Calculations on interstitial H in amorphous In-Ga oxide (In:Ga = 1:2) (180-atom sample no. 2) with HISS + transition-state theory with r2SCAN prefactors (remark: a learned potential made the glass; the activation energy is too high, to judge by measurements) yield a log10 of the defect's diffusivity in cm²/s (at 100 °C, Fermi level at the conduction band minimum, with trapping at charge -1) of -17.7, a log10 of the defect's diffusivity in cm²/s (at 200 °C, Fermi level at the conduction band minimum, with trapping at charge -1) of -14.2, a log10 of the defect's diffusivity in cm²/s (at 300 °C, Fermi level at the conduction band minimum, with trapping at charge -1) of -12.0 and a log10 of the defect's diffusivity in cm²/s (at 400 °C, Fermi level at the conduction band minimum, with trapping at charge -1) of -10.5.
With DD-PBE0 + transition-state theory with r2SCAN prefactors, we obtain for interstitial hydrogen in amorphous indium zinc oxide (In:Zn = 1:2) (S7 (156-atom structural model)) (remark: a learned potential made the glass; the activation energy is too high, to judge by measurements; corrected for the glass's own relaxation) a log10 of the defect's diffusivity in cm²/s (charge +1, at 100 °C) of -15.4, a log10 of the defect's diffusivity in cm²/s (charge +1, at 200 °C) of -12.5, a log10 of the defect's diffusivity in cm²/s (charge +1, at 300 °C) of -10.6 and a log10 of the defect's diffusivity in cm²/s (charge +1, at 400 °C) of -9.2.
Calculations on interstitial H in amorphous In-Ga-Zn oxide (In:Ga:Zn = 2:3:1) (174-atom sample no. 5) with HSE06 (relaxed in HSE06) + transition-state theory with r2SCAN prefactors (remark: a learned potential made the glass; the activation energy is too high, to judge by measurements) yield a log10 of the defect's diffusivity in cm²/s (charge +1, at 100 °C) of -22.0.
Calculations on interstitial H in amorphous InGaZnO4 (cooled at 270 K/ps) (mean over samples) with DD-PBE0 + transition-state theory with r2SCAN prefactors (remark: a learned potential made the glass; the activation energy is too high, to judge by measurements) yield a log10 of the defect's diffusivity in cm²/s (at 100 °C, Fermi level at the conduction band minimum, with trapping at charge -1) of -20.8.
Calculations on hydrogen interstitial (H_i) in a-In-Hf-Zn-O with In:Hf:Zn = 3:1:2 (S1 (145-atom structural model)) with HSE06 (relaxed in HSE06) + transition-state theory with r2SCAN prefactors (remark: a learned potential made the glass; the activation energy is too high, to judge by measurements on In-Ga-Zn oxides) yield a log10 of the defect's diffusivity in cm²/s (charge +1, at 100 °C) of -17.2, a log10 of the defect's diffusivity in cm²/s (charge +1, at 200 °C) of -14.0, a log10 of the defect's diffusivity in cm²/s (charge +1, at 300 °C) of -11.9 and a log10 of the defect's diffusivity in cm²/s (charge +1, at 400 °C) of -10.4.
With r2SCAN + transition-state theory, we obtain for an O vacancy in amorphous Ga-Zn oxide (Ga:Zn = 1:5) (mean over samples) (remark: a learned potential made the glass; not checked against measurements) a log10 of the defect's diffusivity in cm²/s (at 100 °C, Fermi level at the conduction band minimum, with trapping at charge 0) of -21.5.